{"compound": "tetragonal CrCd₄In₇Sn₄As₁₆", "space_group": "I-4", "method": "r2SCAN+rVV10", "remark": "the magnetic order is undecided", "largest atomic moment [μB]": 3.05, "magnetisation [T]": 0.04, "size of the spin polarisation at Fermi level [%]": 100, "lead of parallel spins over the best other order [meV per magnetic atom]": 2}
{"compound": "Mn2Ru3Al4", "space_group": "P-3m1", "method": "r2SCAN", "largest atomic moment [μB]": 3.42, "magnetisation [T]": 0.00, "size of the spin polarisation at Fermi level [%]": 0.00, "lead of parallel spins over the best other order [meV per magnetic atom]": -195}
{"compound": "monoclinic Zn₁₁ZrMo₁₂O₄₈", "space_group": "C2", "method": "r2SCANh", "largest atomic moment [μB]": 0.42, "magnetisation [T]": 0.03}
{"compound": "cubic FePd₆Au", "space_group": "Fm-3m", "method": "r2SCAN", "largest atomic moment [μB]": 3.62, "magnetisation [T]": 0.52, "size of the spin polarisation at Fermi level [%]": 63, "lead of parallel spins over the best other order [meV per magnetic atom]": 61}
{"compound": "triclinic Li₉V₅Si₂O₁₆", "space_group": "P-1", "method": "r2SCAN+U", "largest atomic moment [μB]": 1.51, "magnetisation [T]": 0.00, "lead of parallel spins over the best other order [meV per magnetic atom]": -47}
{"compound": "triclinic Y₆CrGe₂S₁₄", "space_group": "P1", "method": "r2SCAN+rVV10", "remark": "the magnetic order is undecided", "largest atomic moment [μB]": 3.29, "magnetisation [T]": 0.10, "lead of parallel spins over the best other order [meV per magnetic atom]": -5}
{"compound": "monoclinic Y₂₄Al₇RuO₄₈", "space_group": "Cm", "method": "r2SCAN", "remark": "the magnetic order is undecided", "largest atomic moment [μB]": 2.51, "magnetisation [T]": 0.06, "lead of parallel spins over the best other order [meV per magnetic atom]": 0.0}
{"compound": "Cr7RhN16", "space_group": "P-6m2", "method": "r2SCAN", "largest atomic moment [μB]": 1.43, "magnetisation [T]": 0.11, "size of the spin polarisation at Fermi level [%]": 32}
{"compound": "tetragonal Ti₆Ga₂N", "space_group": "P4/mmm", "method": "r2SCAN", "largest atomic moment [μB]": 0.67, "magnetisation [T]": 0.00, "size of the spin polarisation at Fermi level [%]": 0.00, "lead of parallel spins over the best other order [meV per magnetic atom]": -12}
{"compound": "triclinic MoBe₈Si₇As₁₂P₄", "space_group": "P1", "method": "r2SCAN", "remark": "the magnetic order is undecided", "largest atomic moment [μB]": 1.25, "magnetisation [T]": 0.04, "lead of parallel spins over the best other order [meV per magnetic atom]": -3}
{"compound": "tetragonal Ba₁₆YZr₇O₃₂", "space_group": "P4/mmm", "method": "r2SCAN0", "remark": "the magnetic order is undecided", "largest atomic moment [μB]": 0.47, "magnetisation [T]": 0.01}
{"compound": "orthorhombic AlSn₇O₁₆", "space_group": "Immm", "method": "r2SCANh", "remark": "the magnetic order is undecided", "largest atomic moment [μB]": 0.20, "magnetisation [T]": 0.04}
{"compound": "L12 CrNi₃", "space_group": "Pm-3m", "method": "r2SCAN", "largest atomic moment [μB]": 2.56, "magnetisation [T]": 0.59, "size of the spin polarisation at Fermi level [%]": 90, "lead of parallel spins over the best other order [meV per magnetic atom]": 23}
{"compound": "monoclinic CaLaMnSbO₆", "space_group": "Pc", "method": "r2SCAN+U", "largest atomic moment [μB]": 4.20, "magnetisation [T]": 0.00, "lead of parallel spins over the best other order [meV per magnetic atom]": -11}
{"compound": "Ti3BiTe", "space_group": "P21/m", "method": "r2SCAN", "largest atomic moment [μB]": 1.02, "magnetisation [T]": 0.00, "size of the spin polarisation at Fermi level [%]": 0.00, "lead of parallel spins over the best other order [meV per magnetic atom]": -19}
{"compound": "triclinic Lu₁₆Cu₁₅CoO₄₈", "space_group": "P-1", "method": "r2SCAN+U", "remark": "the magnetic order is undecided", "largest atomic moment [μB]": 1.75, "magnetisation [T]": 0.03, "lead of parallel spins over the best other order [meV per magnetic atom]": 0.0}
{"compound": "triclinic Ag₈Hg₁₆In₇RuSe₃₂", "space_group": "P1", "method": "r2SCAN+rVV10", "remark": "the magnetic order is undecided", "largest atomic moment [μB]": 0.47, "magnetisation [T]": 0.00, "size of the spin polarisation at Fermi level [%]": 0.00, "lead of parallel spins over the best other order [meV per magnetic atom]": -3}
{"compound": "tetragonal Tm₂NpO₆", "space_group": "P4₂/mnm", "method": "r2SCAN", "remark": "4f moments left out; the magnetic order is undecided", "largest atomic moment [μB]": 1.03, "magnetisation [T]": 0.00, "lead of parallel spins over the best other order [meV per magnetic atom]": 0.0}
{"compound": "monoclinic MnAlCl₆", "space_group": "C2", "method": "r2SCAN+rVV10", "remark": "the magnetic order is undecided", "largest atomic moment [μB]": 3.61, "magnetisation [T]": 0.26, "lead of parallel spins over the best other order [meV per magnetic atom]": 0.0}
{"compound": "Th2FeAl4Ge2", "space_group": "I4/mmm", "method": "r2SCAN", "largest atomic moment [μB]": 0.60, "magnetisation [T]": 0.00, "size of the spin polarisation at Fermi level [%]": 0.00, "lead of parallel spins over the best other order [meV per magnetic atom]": -7}
{"compound": "LiMnO(PO4)", "space_group": "P-1", "method": "r2SCAN+U", "largest atomic moment [μB]": 2.43, "magnetisation [T]": 0.00, "lead of parallel spins over the best other order [meV per magnetic atom]": -25}
{"compound": "BaMnCuAs2", "space_group": "P4/nmm", "method": "r2SCAN", "largest atomic moment [μB]": 3.92, "magnetisation [T]": 0.00, "size of the spin polarisation at Fermi level [%]": 0.00, "lead of parallel spins over the best other order [meV per magnetic atom]": -394}
{"compound": "trigonal Al₄V₂O₉", "space_group": "P-3c1", "method": "r2SCANh", "largest atomic moment [μB]": 1.53, "magnetisation [T]": 0.00, "lead of parallel spins over the best other order [meV per magnetic atom]": -2}
{"compound": "monoclinic RbV₅Se₈", "space_group": "C2/m", "method": "r2SCAN+rVV10", "remark": "the magnetic order is undecided", "largest atomic moment [μB]": 1.83, "magnetisation [T]": 0.08, "size of the spin polarisation at Fermi level [%]": 79, "lead of parallel spins over the best other order [meV per magnetic atom]": -6}
{"compound": "Sc5Al", "space_group": "Cmmm", "method": "r2SCAN", "largest atomic moment [μB]": 0.42, "magnetisation [T]": 0.00, "size of the spin polarisation at Fermi level [%]": 0.00, "lead of parallel spins over the best other order [meV per magnetic atom]": -7}
{"compound": "beta-MnNi", "method": "r2SCAN", "largest atomic moment [μB]": 3.78, "magnetisation [T]": 2.25, "size of the spin polarisation at Fermi level [%]": 39, "lead of parallel spins over the best other order [meV per magnetic atom]": 139}
{"compound": "monoclinic MnIr₂", "space_group": "Cm", "method": "r2SCAN", "largest atomic moment [μB]": 3.69, "magnetisation [T]": 0.00, "size of the spin polarisation at Fermi level [%]": 0.00, "lead of parallel spins over the best other order [meV per magnetic atom]": -329}
{"compound": "kappa-phase Hf₉Mo₄Fe", "method": "r2SCAN", "remark": "the magnetic order is undecided", "largest atomic moment [μB]": 0.95, "magnetisation [T]": 0.05, "size of the spin polarisation at Fermi level [%]": 9, "lead of parallel spins over the best other order [meV per magnetic atom]": -1}
{"compound": "rhombohedral Pb₃CoSn₁₂Te₁₆", "space_group": "R3m", "method": "r2SCAN+rVV10", "largest atomic moment [μB]": 2.37, "magnetisation [T]": 0.00, "size of the spin polarisation at Fermi level [%]": 0.00, "lead of parallel spins over the best other order [meV per magnetic atom]": -9}
{"compound": "monoclinic MnP₄O₁₁", "space_group": "P2₁/c", "method": "r2SCAN+U", "remark": "the magnetic order is undecided", "largest atomic moment [μB]": 4.29, "magnetisation [T]": 0.00, "lead of parallel spins over the best other order [meV per magnetic atom]": 0.0}
{"compound": "hexagonal Sc₁₀Sn₃Te₃", "space_group": "P-62m", "method": "r2SCAN", "largest atomic moment [μB]": 0.42, "magnetisation [T]": 0.11, "size of the spin polarisation at Fermi level [%]": 27, "lead of parallel spins over the best other order [meV per magnetic atom]": 9}
{"compound": "monoclinic Y₁₅FeGe₁₆O₅₆", "space_group": "Cm", "method": "r2SCAN", "remark": "the magnetic order is undecided", "largest atomic moment [μB]": 3.78, "magnetisation [T]": 0.06}